Computed values

SrH2F4 (Fddd)
functional: DFT (r2SCAN)
energy at which optical absorption first reaches 10 per micrometre: 9.312 eV
589 nm reflectivity: 2.707 %
n(589 nm): 1.394
k (589 nm): 0.000
n(193 nm): 1.464
k (193 nm): 0.000

AgLiCdSiSe2S2 (P1)
functional: DFT-PBEsol
energy at which optical absorption first reaches 10 per micrometre: 2.670 eV
589 nm reflectivity: 24.20 %
n(589 nm): 2.927
k (589 nm): 0.156
n(193 nm): 2.227
k (193 nm): 1.761

LaLuTa2N4O2 (Fmm2)
functional: DFT-PBEsol
energy at which optical absorption first reaches 10 per micrometre: 1.660 eV
589 nm reflectivity: 35.65 %
n(589 nm): 3.720
k (589 nm): 0.918
n(193 nm): 2.244
k (193 nm): 1.397

BiGa2AlN4 (Ama2)
functional: HSE12
energy at which optical absorption first reaches 10 per micrometre: 2.469 eV
589 nm reflectivity: 26.27 %
n(589 nm): 3.103
k (589 nm): 0.014
n(193 nm): 2.722
k (193 nm): 1.799

Sb2OS2 (P4/nmm)
functional: HSE06+D3(BJ)
energy at which optical absorption first reaches 10 per micrometre: 0.946 eV
589 nm reflectivity: 54.05 %
n(589 nm): 3.922
k (589 nm): 3.149
n(193 nm): 1.403
k (193 nm): 2.519
measured: Sb2OS2 (kermesite, P-1): refractive index 2.75 (at 589 nm, anisotropic crystal)

Zn2SiO4 phase II
functional: DD-PBE0
energy at which optical absorption first reaches 10 per micrometre: 6.717 eV
589 nm reflectivity: 6.133 %
n(589 nm): 1.658
k (589 nm): 0.000
n(193 nm): 1.884
k (193 nm): 0.124
measured: Zn2SiO4 (willemite): refractive index 1.691 (natural mineral)

Rb2LiSb (Cmcm)
functional: hybrid DFT (HSE06)
energy at which optical absorption first reaches 10 per micrometre: 2.282 eV
589 nm reflectivity: 26.64 %
n(589 nm): 3.110
k (589 nm): 0.255
n(193 nm): 1.048
k (193 nm): 0.960

HfZrSi2O8 (I-4m2)
functional: DFT (r2SCAN)
energy at which optical absorption first reaches 10 per micrometre: 5.771 eV
589 nm reflectivity: 10.46 %
n(589 nm): 1.956
k (589 nm): 0.000
n(193 nm): 2.532
k (193 nm): 0.555

Zn2SnS4 (P-42m)
functional: revTPSS
energy at which optical absorption first reaches 10 per micrometre: 2.667 eV
589 nm reflectivity: 23.68 %
n(589 nm): 2.885
k (589 nm): 0.167
n(193 nm): 2.388
k (193 nm): 1.903

Sr8SnPbO12 (R-3)
functional: hybrid DFT (HSE06)
energy at which optical absorption first reaches 10 per micrometre: 4.460 eV
589 nm reflectivity: 10.07 %
n(589 nm): 1.930
k (589 nm): 0.000
n(193 nm): 2.372
k (193 nm): 0.443

tetragonal PbTiO3 (P4mm)
functional: DFT-PBEsol
remark: doubtful: it relaxed to a cell whose proportions differ from the given one's by over 8%
energy at which optical absorption first reaches 10 per micrometre: 3.063 eV
589 nm reflectivity: 25.04 %
n(589 nm): 3.003
k (589 nm): 0.001
n(193 nm): 2.537
k (193 nm): 2.048
measured: refractive index 2.668 (ceramic, at 633 nm)

2H-SiC (P63mc), Ge substituting for Si, 1 in 24
functional: MGGAC
energy at which optical absorption first reaches 10 per micrometre: 5.729 eV
589 nm reflectivity: 18.57 %
n(589 nm): 2.514
k (589 nm): 0.000
n(193 nm): 3.757
k (193 nm): 0.618

InAlGa3Sb5 (Cm)
functional: hybrid DFT (HSE06)
energy at which optical absorption first reaches 10 per micrometre: 1.921 eV
589 nm reflectivity: 43.15 %
n(589 nm): 4.638
n(193 nm): 0.931
k (193 nm): 2.462

BaSiS3 (C2/m)
functional: HSE12+SOC
energy at which optical absorption first reaches 10 per micrometre: 4.834 eV
589 nm reflectivity: 14.19 %
n(589 nm): 2.208
k (589 nm): 0.000
n(193 nm): 2.809
k (193 nm): 1.008

Al2InGa3PAs5 (R3)
functional: hybrid DFT (HSE06)
energy at which optical absorption first reaches 10 per micrometre: 2.869 eV
589 nm reflectivity: 28.84 %
n(589 nm): 3.319
k (589 nm): 0.055
n(193 nm): 1.853
k (193 nm): 2.916

La3LuW6O24 (P1)
functional: DFT-PBEsol
energy at which optical absorption first reaches 10 per micrometre: 4.015 eV
589 nm reflectivity: 15.63 %
n(589 nm): 2.308
k (589 nm): 0.000
n(193 nm): 2.095
k (193 nm): 1.025